DFT (r2SCAN) predicts that Rh<sub>4</sub>PdPt<sub>5</sub> [P4/mmm] has a reflectivity at 450 nm of 74 %, a reflectivity at 550 nm of 77 %, a reflectivity at 633 nm of 79 % and a reflectivity at 650 nm of 79 %.
DFT (r2SCAN) predicts that V<sub>5</sub>MoAl<sub>2</sub> [P-4m2] has a reflectivity at 450 nm of 57 %, a reflectivity at 550 nm of 60 %, a reflectivity at 633 nm of 62 % and a reflectivity at 650 nm of 62 %.
r2SCAN+U gives Sr3Mn2RuO9 [P-3m1] a reflectivity at 450 nm of 24 %, a reflectivity at 550 nm of 23 %, a reflectivity at 633 nm of 22 % and a reflectivity at 650 nm of 22 %.
DFT (r2SCAN) gives LaPd<sub>2</sub>Zn<sub>2</sub> [C2/m] a reflectivity at 450 nm of 47 %, a reflectivity at 550 nm of 51 %, a reflectivity at 633 nm of 61 % and a reflectivity at 650 nm of 62 %.
DFT (r2SCAN) predicts that PtCu<sub>4</sub>Au [Immm] has a reflectivity at 450 nm of 61 %, a reflectivity at 550 nm of 64 %, a reflectivity at 633 nm of 65 % and a reflectivity at 650 nm of 65 %.
r2SCAN+U gives CuRhO<sub>3</sub> [Cmmm] a reflectivity at 450 nm of 27 %, a reflectivity at 550 nm of 30 %, a reflectivity at 633 nm of 28 % and a reflectivity at 650 nm of 28 %.
DFT (r2SCAN) predicts that W<sub>3</sub>CrB<sub>3</sub> [Cmcm] has a reflectivity at 450 nm of 50 %, a reflectivity at 550 nm of 53 %, a reflectivity at 633 nm of 60 % and a reflectivity at 650 nm of 62 %.
DFT (r2SCAN) gives HfZn<sub>2</sub>Ga<sub>5</sub> [C2/m] a reflectivity at 450 nm of 68 %, a reflectivity at 550 nm of 66 %, a reflectivity at 633 nm of 66 % and a reflectivity at 650 nm of 67 %.
DFT (r2SCAN) predicts that SrNi<sub>2</sub>Al<sub>3</sub> [Cmcm] has a reflectivity at 450 nm of 45 %, a reflectivity at 550 nm of 46 %, a reflectivity at 633 nm of 47 % and a reflectivity at 650 nm of 46 %.
DFT (r2SCAN) gives URhAl [P-62m] a reflectivity at 450 nm of 47 %, a reflectivity at 550 nm of 55 %, a reflectivity at 633 nm of 56 % and a reflectivity at 650 nm of 57 %.
DFT (r2SCAN) gives U2PtAl3 [P63/mmc] a reflectivity at 450 nm of 53 %, a reflectivity at 550 nm of 55 %, a reflectivity at 633 nm of 59 % and a reflectivity at 650 nm of 59 %.
DFT (r2SCAN) gives Mg4RhPtIn2 [P-6m2] a reflectivity at 450 nm of 46 %, a reflectivity at 550 nm of 55 %, a reflectivity at 633 nm of 54 % and a reflectivity at 650 nm of 53 %.